Simulation summary

At the Meep, on r2SCAN+U with the gap of HSE06 level, HfV₂O₆ (No. 60) shows a wire-grid extinction ratio at 193 nm of 37.8 dB and a wire-grid transmittance at 193 nm of 25 %.
At the Meep, on r2SCAN+rVV10 with the gap of HSE06 level, IrSbSe₄ (No. 14) shows a wire-grid extinction ratio at 193 nm of 16.6 dB and a wire-grid transmittance at 193 nm of 28 %.
At the Meep, on r2SCAN+rVV10 with the gap of HSE06 level, orthorhombic GdTiO₃ shows a wire-grid extinction ratio at 193 nm of 8.8 dB and a wire-grid transmittance at 193 nm of 46 %.
According to Meep, on r2SCAN with the gap of HSE06, Ga₃PSe₃ (No. 31) has a wire-grid extinction ratio at 193 nm of 24.8 dB and a wire-grid transmittance at 193 nm of 32 %.
According to Meep, on r2SCAN, Li2Cu3 (P-1) has a wire-grid extinction ratio at 193 nm of 1.8 dB and a wire-grid transmittance at 193 nm of 15 %.
According to Meep, on r2SCAN, CuS2 (Pa-3) has a wire-grid extinction ratio at 193 nm of 37.1 dB and a wire-grid transmittance at 193 nm of 22 %.
According to Meep, on r2SCAN+U with the gap of HSE06, FeVO₄·H₂O (No. 2) has a wire-grid extinction ratio at 193 nm of 27.8 dB and a wire-grid transmittance at 193 nm of 32 %.
According to Meep, on r2SCAN, Tb₂CoGa₈ (No. 123) has a wire-grid extinction ratio at 193 nm of 16.2 dB and a wire-grid transmittance at 193 nm of 31 %.